* monoclinic SrWO4 (strontium tungsten oxide) (space group C2/c), point defect Cd_W, substituted fraction x = 1/4: r2SCAN a-axis length 7.809 Å, cell parameter along the b axis 12.15 Å, c 5.587 Å, ⟨d⟩ from the doped site to its 4 NNs 2.177 Å, per-atom volume change ΔV/V_0 2.701 %
* WMo2Al (space group Fm-3m), neutral Mo-on-Al antisite, 32-atom cell, from the pure elements: r2SCAN defect formation enthalpy ΔH_f -0.15 eV